a shorted capacitor of wurtzite Ga0.67Sc0.33N (0001) between Rh-ended RhAl(001) electrodes (8 cation planes thick, ordered alloy with zigzag chains of the rarer cation, CsCl-type RhAl strained to fit the film, abrupt single-domain model, planes counted from the interface that the polarization points away from) was studied in r²SCAN+rVV10 (remark: not checked against measurements), where its out-of-plane polar offset Δz(cation–anion) at cation plane 1 equals 0.54 Å, its out-of-plane polar offset Δz(cation–anion) at cation plane 2 equals 0.57 Å, its out-of-plane polar offset Δz(cation–anion) at cation plane 3 equals 0.57 Å, its out-of-plane polar offset Δz(cation–anion) at cation plane 4 equals 0.57 Å, its out-of-plane polar offset Δz(cation–anion) at cation plane 5 equals 0.57 Å and its out-of-plane polar offset Δz(cation–anion) at cation plane 6 equals 0.57 Å.
the gas-phase dissociative ionization e⁻ + Co(vtms)(CO)(NO) → Co(vtms)(NO) + CO⁺ + 2 e⁻ (vtms: vinyltrimethylsilane) was studied in ωB97M-V//ωB97X-D3(BJ) (remark: not checked against measurements; spin-contaminated), where its thermochemical onset at 0 K equals 15.33 eV.
A surface O atom (bonded to H and 2 Al, and to Al of the adsorbate; donating 2 H bonds to O; level with the adsorbate-free surface's top heavy atom; one of 3 alike) beside intact adsorbed Al2Cl6 on hydroxyl-terminated α-Al2O3(0001) at a bridging OH coverage of 15.3 nm⁻² (coverage 0.73 per nm²) was studied in r²SCAN ΔSCF on r²SCAN+rVV10 geometries (remark: its lab check passed, but had no case like this; partly dissociated, with a bond stretched by over 18%), where its O 1s core-level binding energy (CLBE, from the surface's pre-adsorption vacuum level, aligned to one measured peak) equals 536.49 eV, its XPS chemical shift of O 1s from the substrate component equals 2.25 eV, its O 1s CLS in the initial-state approximation, relative to the substrate peak equals 1.65 eV and its final-state relaxation term in BE(O 1s) − BE(substrate O 1s) equals 0.60 eV.
Within DD-r²SCAN, Al on C's site next to Ge on C's site in C (Fd-3m) (in its lowest form at each charge) (remark: the pair may not be bound) is found to have a minimum principal component of the elastic dipole tensor for q = 0 (positive = expansive) of 33.2 eV, a P_2 (q = 0), elastic dipole tensor eigenvalue with P_1 ≤ P_2 ≤ P_3 (positive for expansion) of 68.0 eV and a maximum eigenvalue of the elastic dipole tensor P_ij for q = 0 (positive = expansive) of 68.0 eV.
InGaZnO4 (space group R3m) with 4% W substitution on the Ga sublattice (4.9×10²⁰ cm⁻³) (crystal with Ga and Zn in separate layers, periodic array of neutral dopants, at the undoped r2SCAN lattice, site symmetry 3m, no spin-orbit coupling) was studied in LAK on r²SCAN geometries (remark: the same calculation in HSE06 missed its lab check; another form is close in energy, and other methods may prefer it), where its Fermi level relative to the valence band maximum equals 2.756 eV, its optical band gap widening equals 0.778 eV, its electron Drude effective mass equals 0.364 mₑ and its unscreened plasma energy ħω_p equals 1.36 eV.
An N atom (bonded to 2 C and Al, and to Mo of the surface; one of 3 alike) of intact adsorbed Al(NMe2)3 on pristine molybdenum (110) substrate (coverage 0.89 per nm²) was studied in PBEsol ΔSCF on r²SCAN+rVV10 geometries (remark: its lab check passed, but had no case like this), where its N 1s core-level binding energy relative to E_F (calibrated against one experimental peak) equals 398.95 eV.
Within LAK on r²SCAN geometries, an In atom (bonded to 5 O; to 6 O without the defect; 2.41 Å from the defect) at an O vacancy (charge 0; the missing O was bonded to 4 In; nearest metals In at 1.8 Å, In at 1.9 Å, In at 2.4 Å, In at 2.5 Å and Ga at 3.5 Å) in amorphous In-Ga-O with In:Ga = 2:1 (remark: such values missed their lab check, which had only other elements; a learned potential made the glass; the sign means little, as η is near 1) is found to have a ¹¹⁵In NMR quadrupolar coupling parameter C_Q of -262 MHz.
HF-induced splitting of Al(OH)2(H2O)-AsH2 (AlAs model cluster) at its Al–As bond under aqueous conditions (3 further explicit waters, etchant at 1 mol/L, a path on which the metal first binds the new group) was studied in LC-ωPBE-D3(BJ)/SMD//B3LYP-D4 (remark: this method missed its lab check; the metal has fewer neighbors than in many solids, so may react far more easily than its film; the metal may hold too few waters; ωB97M-V's barriers on metals are below measured ones), where its ΔG‡(25 °C, largest rise from reactants or any earlier minimum) equals 44.4 kJ mol⁻¹ and its log10 of the Eyring rate constant per bond (s⁻¹) at 25 °C and 1 M etchant equals 5.0.
Within rev-vdW-DF2 on r²SCAN+rVV10 geometries, one H2 molecule in LaAlO3 (amorphous) (at one cell's lowest site, centred 2.58 Å from the nearest atom of the undisturbed glass, closest contact H to O 2.27 Å) (remark: not checked against measurements; a learned potential made the glass) is found to have an E_sol (vs. free gas, < 0 if bound) of -0.01 eV.
The (Cl_O–F_O) defect complex in monoclinic O2Zr (P21/c) (charge +1, spin 1/2, on the O site with 3 Zr at a mean 2.09 Å and the O site with 3 Zr at a mean 2.09 Å, about C1 symmetry, nucleus: Zr with 7 O at 2.05 to 2.26 Å, 3.23 Å from the atom with the most spin) was studied in PBEsol on HSE06 geometries (remark: not checked against measurements), where its e²qQ/h (⁹¹Zr) equals -31.9 MHz.
Within r²SCAN with a full core hole, an O atom (neighbours Zn at 1.88 Å (which has 4 O), Zn at 1.97 Å (4 O), Zn at 2.01 Å (4 O), Zn at 2.06 Å (4 O)) in amorphous Ga-Zn-O with Ga:Zn = 1:5 (defect-free, quenched sample 1, 1 eV broadening, energy scale calibrated to ZnO's measured peak) (remark: not checked against measurements; a learned potential made the glass) is found to have an O K-edge absorption cross section at the 1st of 3 peaks of 1.21 Mb, an oxygen K-edge photoabsorption cross section at peak 2 of 3 of 0.38 Mb and an O K-edge NEXAFS cross section at the 3rd of 3 maxima of 0.43 Mb.
A Zn_Si center in 4H-CSi (on the hexagonal site of Si, net spin 3 μB at charge +1 and 2 μB at charge 0) was studied in HSE (remark: the spin is unsure), where its mass-weighted displacement ΔQ between charge states +1 and 0 equals 0.91 amu^½ Å and its peak atomic displacement for the +1/0 charge-state pair equals 0.08 Å.
the dissociation of adsorbed HCOOH into adsorbed HCOO and H on Rh(100) was studied in rev-vdW-DF2 (remark: this method missed its lab check), where its activation energy from the adsorbed reactant equals 0.40 eV and its E_a,app (from the gas-phase reactant) equals -0.39 eV.
Within RPBE ΔSCF on r²SCAN+rVV10 geometries, a surface Ta atom (bonded to 10 Ta, and to F of the adsorbate; 0.1 Å above the adsorbate-free surface's top heavy atom; one of 2 alike) beside reacted HF (split into F (on Ta) and H (on Ta)) on pristine tantalum (110) substrate (coverage 0.81 per nm²) (remark: its lab check passed, but had no case like this; other products may be lower) is found to have a Ta 4f7/2 core-level binding energy relative to E_F (calibrated against one experimental peak) of 22.19 eV and a XPS chemical shift of Ta 4f7/2 from the substrate component of 0.62 eV.
Within ωB97M-V//ωB97X-D3(BJ) (ωB97X-V for some structures), gas-phase silyl group transfer between ReCl5 and Si2H6 producing Re(SiH3)Cl4 and SiH3Cl (remark: not checked against measurements; a lower saddle may exist; part of the path wasn't followed, so the barrier may be higher; strong spin-orbit coupling is left out) is found to have a ΔH‡ at 298 K, triplet, vs. separated reactants of 84.6 kJ mol⁻¹.
The etch step *GaCl2 + Cl2(g) → *GaCl2-Cl + Cl (on 1 P), where Cl is shared with Ga (Cl2 splitting its Cl-Cl bond; once the site has reacted with 2 Cl2) on clean (110) facet of GaP (1.25 nm² cell) was studied in transition-state theory on HSE06-D3(BJ)//r²SCAN+rVV10 (remark: not checked against measurements; a barrierless path may exist; a higher saddle may lie on the way; a lower path may exist; the molecule first splits at other atoms; the saddle covers only a later part of the step), where its lg(k/s⁻¹) for surmounting the energy barrier from the path's initial geometry at 25 °C equals 5.8, its lg(k/s⁻¹) for surmounting the energy barrier from the path's initial geometry at 250 °C equals 8.7 and its lg(k/s⁻¹) for surmounting the energy barrier from the path's initial geometry at 600 °C equals 10.2.